Calculated properties

Nb2Os3Sn2 (No. 160) by PET-OMat-S (machine-learned potential) → volume 18.2 Å³/atom
PdTa2O6 (No. 136), constrained to the NiTa2O6 lattice by DFT (r2SCAN) (remark: doubtful: a missing or small moment may come from starting with too little spin, or none) → density of states within about 0.4 eV of the Fermi level 0.454 states/eV per atom
CuAg3Hg2Si2S8 (No. 1), external pressure of 1.5 GPa by hybrid DFT (HSE06) → computed smallest direct gap 1.745 eV
NpCuS2 (No. 14) by DFT (PBEsol) → energy of formation -0.91 eV/atom
Zr3Bi2Sb (Cmcm), -3% uniaxial strain along [010] by DFT (r2SCAN) → longest distance from Bi to its first shell of neighbours 3.304 Å, mean transverse strain 0.703 %
In4N2PAs (No. 6) by DFT (PBEsol) → density of states within about 0.4 eV of the Fermi level 0.059 states/eV per atom, energy relative to the Pmm2 order -65.25 meV/atom
WCoCu4 (No. 216) by rMS-RPBEl (remark: doubtful: it includes the strain energy of another functional's geometry) → energy of formation 0.31 eV/atom
Sr3Bi2S4Te2 (No. 166) by r2SCAN+D4 → volume 29.7 Å³/atom
BaPb2Ag3O6 (No. 12) by hybrid DFT (HSE06) (remark: doubtful: it includes the strain energy of another functional's geometry) → energy of formation -0.69 eV/atom
NbIr (No. 123), -2% uniaxial deformation along [001] by DFT (r2SCAN) (remark: doubtful) → energy relative to the unstrained cell 7.571 meV/atom
ordered In2.5Al0.5As0.5P3.5 (No. 160) by PET-MAD-S 1.6 (machine-learned potential) → energy of formation -0.29 eV/atom
PtCu2Al (No. 123) by EAM (force field) (remark: doubtful: it relaxed to a cell whose proportions differ from the given one's by over 8%) → bulk modulus 126 GPa